Calculated properties

* ordered Zn0.4Hg0.6Se0.2Te0.8 (space group C2, #5): DFT-r2SCAN mixing energy relative to Zn5SeTe4 and Hg5SeTe4 in the I-4 structure 4.588 meV atom⁻¹